Simulation summary

Q: What does r2SCAN+rVV10, with independent particles give for orthorhombic Sn3Mg2Li3 (space group Immm)?
A: The film's extinction coefficient k at 193 nm is 1.88 and the film's refractive index n at 193 nm is 0.42.

Task: estimate the r2SCAN, with independent particles result for monoclinic Hg2Tl5Te5 (space group C2/m).
Answer: film's extinction coefficient k at 193 nm 1.69, film's refractive index n at 193 nm 0.95 and thickness for an optical density of 3 at 193 nm 67 nm

Q: What does r2SCAN, with independent particles give for cubic Co4MnTi3 (space group Im-3m)?
A: The film's extinction coefficient k at 193 nm is 2.17, the film's refractive index n at 193 nm is 0.76 and the thickness for an optical density of 3 at 193 nm is 53 nm.

Task: estimate the r2SCAN, with independent particles result for Ba3AgCd2In (space group Cmcm).
Answer: film's extinction coefficient k at 193 nm 1.30 and film's refractive index n at 193 nm 0.68

Q: What does r2SCAN, with independent particles give for Ba3RhZn2 (space group Cmcm)?
A: The film's extinction coefficient k at 193 nm is 1.19 and the film's refractive index n at 193 nm is 0.97.

Task: estimate the r2SCAN, with independent particles result for orthorhombic Ru3V2Si (space group Cmmm).
Answer: film's extinction coefficient k at 193 nm 2.50, film's refractive index n at 193 nm 1.32 and thickness for an optical density of 3 at 193 nm 44 nm

Task: estimate the r2SCAN, with independent particles result for tetragonal Ni13Fe3 (space group P4/mmm).
Answer: film's extinction coefficient k at 193 nm 1.72, film's refractive index n at 193 nm 1.38 and thickness for an optical density of 3 at 193 nm 64 nm

Q: What does r2SCAN, with independent particles give for AcHg6 (space group P4/mmm)?
A: The film's extinction coefficient k at 193 nm is 1.21 and the film's refractive index n at 193 nm is 0.93.

Q: What does r2SCAN, with independent particles give for orthorhombic Au2YLa (space group Amm2)?
A: The film's extinction coefficient k at 193 nm is 1.88 and the film's refractive index n at 193 nm is 1.68.

Task: estimate the r2SCAN, with independent particles result for monoclinic Mo4Nb5Ta2 (space group C2/m).
Answer: film's extinction coefficient k at 193 nm 3.05, film's refractive index n at 193 nm 1.00 and thickness for an optical density of 3 at 193 nm 36 nm

Q: What does r2SCAN, with independent particles give for trigonal Re2SrBa3O9 (space group P-3m1)?
A: The film's extinction coefficient k at 193 nm is 0.28 and the film's refractive index n at 193 nm is 2.35.

Q: What does r2SCAN+U with the gap of HSE06, with independent particles give for alpha-Cu3V2O8 (space group P-1)?
A: The film's extinction coefficient k at 193 nm is 0.94 and the film's refractive index n at 193 nm is 2.37.

Task: estimate the r2SCAN with the gap of HSE06, with independent particles result for Ca3Si2O7 (space group P21/c).
Answer: film's extinction coefficient k at 193 nm 0.00 and film's refractive index n at 193 nm 1.89

Task: estimate the r2SCAN, with independent particles result for orthorhombic AgNiTh (space group Cmcm).
Answer: film's extinction coefficient k at 193 nm 1.92 and film's refractive index n at 193 nm 1.28

Q: What does r2SCAN with the gap of HSE06, with independent particles give for triclinic LuSeO3F (space group P-1)?
A: The film's extinction coefficient k at 193 nm is 0.33 and the film's refractive index n at 193 nm is 2.22.

Task: estimate the r2SCAN, with independent particles result for antiperovskite PdMn3N.
Answer: film's extinction coefficient k at 193 nm 1.71 and film's refractive index n at 193 nm 1.61